DFT results

Q: What does PBE0-D3(BJ) on r²SCAN+rVV10 geometries give for the reaction Si-F + NH3 → Si-NH2 + HF of one molecule with one Si-F bond in fluorinated silicate glass (SiOF) containing 7 at.% F (Si<sub>36</sub>F<sub>8</sub>O<sub>68</sub> cell) (evaluated at one typical 1.58 Å bond, with the attacked Si centre forming one Si–F bond (1.58 Å) and three Si–O bonds (1.60, 1.61, 1.61 Å), and the displaced F linked to 1 Si) (remark: the glass is a bond-switching model)?
A: The computed gamma-point energy gap of the simulation cell before exposure to the molecule is 8.47 eV, the computed supercell band gap at Γ with the unreacted molecule nearby is 6.62 eV, the computed Γ-point band gap of the cell at the transition state is 7.93 eV and the computed supercell band gap at Γ in the product state is 6.90 eV.

Task: estimate the PBE0-D3(BJ) on r²SCAN+rVV10 geometries result for the reaction Si-O + NH3 → Si-NH2 + H-O of one molecule with one Si-O bond in phosphosilicate glass with one P to eight Si (modelled as Si32P4O74) (at one 1.6 Å bond picked as typical, with the attacked Si bonded to 4 O, and the leaving O to 2 Si at an angle of 161° to the bond) (remark: the glass is a bond-switching model).
Answer: computed gamma-point energy gap of the simulation cell before exposure to the molecule 7.93 eV and computed supercell band gap at Γ with the unreacted molecule nearby 6.26 eV

Q: What does r²SCAN+rVV10 give for the reaction In-O + H2O → In-OH + H-O of one molecule with one In-O bond in non-crystalline InGaZnO<sub>4</sub> (at one 2.27 Å bond picked as typical, with the attacked In bonded to 6 O, and the leaving O to 2 Ga, 1 Zn and 1 In at angles of 95°, 96° and 96° to the bond) (remark: a learned potential made the glass; the attacked bond doesn't fully break; a higher saddle may lie on the way)?
A: The computed Γ-point band gap of the cell at the transition state is 1.37 eV.

Task: estimate the r²SCAN+rVV10 result for the reaction Si-O + H2O → Si-OH + H-O of one molecule with one Si-O bond in amorphous carbon-doped silicon oxide (SiCOH) with a methyl/Si molar ratio of two thirds (represented by Si<sub>27</sub>C<sub>18</sub>O<sub>45</sub>H<sub>54</sub>) (representative scissile bond of 1.61 Å, attacked Si center 4-fold coordinated by O, departing O 2-fold by Si with a bond angle of 145°) (remark: the glass is a bond-switching model).
Answer: computed gamma-point energy gap of the simulation cell before exposure to the molecule 6.12 eV, computed supercell band gap at Γ with the unreacted molecule nearby 5.80 eV, computed Γ-point band gap of the cell at the transition state 6.05 eV and computed supercell band gap at Γ in the product state 6.12 eV

Task: estimate the PBE0-D3(BJ) on r²SCAN+rVV10 geometries result for the reaction Si-C + HF → Si-F + H-C of one molecule with one Si-C bond in bridged organosilica glass (SiCOH) with 25% CH<sub>2</sub> and 75% O bridges (simulated as Si<sub>32</sub>C<sub>16</sub>O<sub>48</sub>H<sub>32</sub>) (scission of one 1.85 Å bond chosen for its low-lying transition state, with 2 O and 2 C around the attacked silicon and 2 H and 2 Si around the leaving carbon, whose other bonds lie 107°, 108° and 120° from it) (remark: the glass is a bond-switching model).
Answer: computed gamma-point energy gap of the simulation cell before exposure to the molecule 7.13 eV, computed supercell band gap at Γ with the unreacted molecule nearby 7.24 eV, computed Γ-point band gap of the cell at the transition state 7.35 eV and computed supercell band gap at Γ in the product state 7.31 eV

Task: estimate the PBE0-D3(BJ) on r²SCAN+rVV10 geometries result for the reaction Si-H + NH3 → Si-NH2 + H2 of one molecule with one Si-H bond in hydrogenated amorphous silicon carbonitride (SiCN:H) with 39% H (modelled as Si36N22C28H54) (at one 1.49 Å bond picked for a low transition state, with the attacked Si bonded to 1 H, 1 N and 2 C, and the leaving H to 1 Si) (remark: the glass is a bond-switching model).
Answer: computed gamma-point energy gap of the simulation cell before exposure to the molecule 5.67 eV, computed supercell band gap at Γ with the unreacted molecule nearby 5.69 eV and computed supercell band gap at Γ in the product state 5.68 eV

Q: What does PBE0-D3(BJ) on r²SCAN+rVV10 geometries give for the reaction Hf-N + HF → Hf-F + H-N of one molecule with one Hf-N bond in non-crystalline Hf<sub>2</sub>Si<sub>2</sub>O<sub>5</sub>N<sub>2</sub> (scission of one 2.21 Å bond chosen for its low-lying transition state, with 3 O and 4 N around the attacked hafnium and 2 Si and 2 Hf around the leaving nitrogen, whose other bonds lie 94°, 94° and 142° from it) (remark: a learned potential made the glass; the molecule splits at another bond first; the attacked bond doesn't fully break)?
A: The computed supercell band gap at Γ in the product state is 4.73 eV.

Q: What does PBE0-D3(BJ) on r²SCAN+rVV10 geometries give for the reaction Si-CH3 + H2 → Si-H + CH4 of one molecule with one Si-CH3 bond in amorphous organosilicate dielectric (SiCOH) containing one -CH3 group per silicon atom (simulated as Si<sub>22</sub>C<sub>22</sub>O<sub>33</sub>H<sub>66</sub>) (single typical site: bond length 1.85 Å, Si under attack with 3 O and 1 C neighbors, departing C with 3 H and 1 Si neighbors and angles to the bond of 110°, 111° and 112°) (remark: the glass is a bond-switching model)?
A: The computed gamma-point energy gap of the simulation cell before exposure to the molecule is 7.66 eV, the computed supercell band gap at Γ with the unreacted molecule nearby is 7.73 eV, the computed Γ-point band gap of the cell at the transition state is 6.62 eV and the computed supercell band gap at Γ in the product state is 7.67 eV.